Q: What does DFT (LDA) give for the Cd<sub>5</sub>ZnSe<sub>6</sub>(10-10) surface (space group No. 157) (6.4 Å film) (remark: doubtful: it includes the strain energy of another functional's geometry)?
A: The E<sub>surf</sub> is 0.50 J m-2.

Task: estimate the PET-OMat-S (machine-learned potential) result for the TaCo(010) surface (space group No. 63) (8.3 Å film).
Answer: E<sub>surf</sub> 2.38 J m-2